Calculated properties

## Rh (Fm3̄m, No. 225), free-standing 3.08 nm thick (111) film, slab of 14 atomic layers, ordered O adlayer (8 atoms/nm²) on the top surface, 300 K, transport along [12̄1]
r2SCAN results
remark: not checked against measurements; for the clean film: magnetic here, unlike the bulk, perhaps spuriously; for the clean film: functionals differ widely on its moments
ballistic conductance normalized to the clean-film value in the same crystallographic direction: 0.871

## non-crystalline In-Zn oxide of metal composition In:Zn = 1:1, O atom (bonded to 3 In at 2.11 to 2.13 Å), defect-free, melt-quenched sample 5
LAK on r2SCAN geometries results
remark: such values missed their lab check; a learned potential made the glass
¹⁷O NMR quadrupolar coupling parameter C_Q: 3.26 MHz

## w-AlN, Li-Hf pair (Li_Al–Hf_Al), charge 0, spin 1/2, about C1 symmetry, nucleus: N with 4 Al at 1.88 to 1.90 Å, 2.89 Å from the atom with the most spin
PBEsol on HSE06 geometries results
a_iso(¹⁴N): 2.26 MHz
nitrogen-14 anisotropic hyperfine parameter (A∥ − a)/2: 3.47 MHz
CQ(¹⁴N): 0.25 MHz
spin density integrated over the atom's Voronoi cell: 0.064 electrons

## gaseous Fe(CO)4(PMe3), name: tetracarbonyl(trimethylphosphine)iron
binary-encounter-Bethe (BEB) theory on Hartree-Fock orbitals with an ωB97M-V threshold results
remark: not checked against measurements; its ionization threshold is unsure
k_ion (Maxwellian electrons, kBT = 2 eV): 7.1e-16 m³/s
k_ion (Maxwellian electrons, kBT = 3 eV): 4.2e-15 m³/s
k_ion (Maxwellian electrons, kBT = 5 eV): 2.5e-14 m³/s
k_ion (Maxwellian electrons, kBT = 10 eV): 1.4e-13 m³/s

## reaction Ir(EtCp)(CO)2* → Ir(EtCp)(CO)* + CO* on Ir(111) precovered with 5.6 CO per nm², periodic surface cell of 1.61 square nanometres
RPBE//rev-vdW-DF2 results
remark: the reactant is unbound in this method, so this means little
Ea from the adsorbed reactant: 0.47 eV

## Al (Fm3̄m, No. 225), vacancy-mediated migration of La, substitutional on the Al site, paired with V_Al
r2SCAN results
μ(La) in the lowest-energy state: 0 μB
relaxation volume in the lowest-energy state: 20.4 Å3
minimum La-Al distance in the ground state: 2.93 Å

## amorphous In-Ga-Zn oxide (In:Ga:Zn = 3:1:1), Zn atom (bonded to 4 O; 2.57 Å from the defect) at an O vacancy (charge +2; the missing O was bonded to 2 In and 2 Zn; nearest metals In at 2.0 Å, In at 2.2 Å, Zn at 2.6 Å, Zn at 2.9 Å and Zn at 3.1 Å)
r2SCAN results
remark: not checked against measurements; a learned potential made the glass; includes a lasting rearrangement of the glass; without the cell's charged background, about 0.2 eV higher per unit of positive charge; with the core hole its sign may differ
initial-state Zn 1s binding energy relative to the average for zinc in the defect-free film: 0.39 eV
initial-state Zn 1s core-level shift (CLS) from the same atom's binding energy in the pristine structure: 0.61 eV

## A-type La₂O₃, Si-N pair (Si_La–N_O), charge -2, at a 6-fold site of O, C1 but nearly Cs symmetry, local vibrational mode: the 2nd highest of 3, mainly a stretch of O-Si
r2SCAN results
remark: its lab check passed, but had no case like this
²⁸Si→³⁰Si isotope shift of the harmonic frequency for the defect's Si atom: -6.7 cm⁻¹
harmonic wavenumber shift Δν for ¹⁸O-for-¹⁶O substitution at one oxygen atom 1.76 Å from the defect's silicon: -17.8 cm⁻¹

## Mo (Im3̄m, No. 229), Ar on Mo's site at the ⟨100⟩ edge dislocation, ⟨100⟩(011) slip system, dislocation line along ⟨011⟩, one defect every 8.9 Å along the dislocation
PBEsol results
shortest interatomic distance to Ar in the bulk crystal: 2.73 Å
net charge on the argon atom from Löwdin population analysis, in the bulk: 0.43 e

## ordered Hf₀.₅Zr₀.₅O₂ (Pc, No. 7), Y-C pair (Y_Zr–C_O), polar orthorhombic phase, Hf and Zr in alternate (001) planes, charge +2, spin 1/2, on the O site with 2 Hf and 2 Zr at a mean 2.19 Å, about C1 symmetry, nucleus: Hf with 6 O at 2.02 to 2.30 Å and 1 C at 2.26 Å, 2.26 Å from the atom with the most spin
HSE06 results
remark: the isotropic part lacks core polarization
¹⁷⁷Hf A-tensor eigenvalue of smallest magnitude: 31.8 MHz
hafnium-177 hyperfine interaction tensor eigenvalue with the middle absolute value: 34.4 MHz
¹⁷⁷Hf A-tensor eigenvalue of largest magnitude: 65.9 MHz

## clean (110)-oriented InP surface, reaction Sb (adatom) + P (top layer) → Sb (top layer) + P (adatom) (an adatom's exchange into the top layer), 1.47 nm² simulation cell
HSE06-D3(BJ)//r2SCAN+rVV10 results
remark: not checked against measurements
reaction barrier: 1.03 eV
reverse barrier height with respect to an intermediate: 0.50 eV

## gas-phase ligand-exchange TS for RhCl₃ + SiH(CH₃)₃ → RhHCl₂ + SiCl(CH₃)₃, reaction path with 2S+1 = 1
ωB97X-D3(BJ) results
Rh-H MBO (additional reactant–reactant bond): 0.13
sum of Hirshfeld atomic charges Σq over the fragment from reactant 1: -0.38 e

## polar orthorhombic ZrO₂ (space group 29) with cation-site Er at 6.25% and compensating O vacancies on 1.56% of the O sublattice, epitaxially strained to the (001) plane of the polar phase at +2% biaxial strain, in its own lowest-energy orientation, single Zr₃₀Er₂O₆₃ SQS
LDA results
remark: not checked against measurements
min(apc, bpc, cpc): 4.962 Å
second-longest pseudocubic lattice parameter: 5.131 Å
maximum pseudocubic lattice parameter: 5.324 Å

## exchange reaction WH₃Cl₂(g) + AlH₃(g) → WH₄Cl(g) + AlH₂Cl(g)
PW6B95-D3(BJ)//ωB97X-D3(BJ) results
remark: not checked against measurements; one step's saddle wasn't found in DFT; part of the path wasn't followed, so the barrier may be higher; strong spin-orbit coupling is left out
ΔH≠ at T = 298 K, doublet spin surface, step 1 of 2, relative to separated reactants: -140.6 kJ/mol

## a-SiO₂ slab carrying 1.4 free OH per nm² of surface, etch step (*O)SiF3 + HF(g) → *OH + SiF4(g) (HF breaking the last Si-O back bond, with a neighbouring group of the surface as the proton's relay; once the site has reacted with 2 HF), reaction site: Si, initial bonds to F: 1.56, 1.57 and 1.58 Å, to O: 1.59 Å, bond broken: 1.59 Å, cell area: 1.45 nm²
HSE06-D3(BJ)//r2SCAN+rVV10 with a CCSD(T) cluster correction results
remark: r2SCAN+rVV10 missed its lab check on barriers; a higher saddle may lie on the way; one patch of a glass that a learned potential made; one site of one small amorphous model; the saddle covers only a later part of the step; the saddle covers only part of the step; the surface is metastable, as it has a lower form
activation energy of the reverse reaction starting from the adsorbed products: 2.03 eV

## vacancy-compensated Cr-doped Hf₀.₅Zr₀.₅O₂ (monoclinic, P21/c) with 12.5% Cr on cation sites and 3.12% vacancies on O sites, zero pressure, one Hf₁₄Zr₁₄Cr₄O₆₂ SQS
r2SCAN+rVV10 results
Bader charge of Zr (average): 2.67 e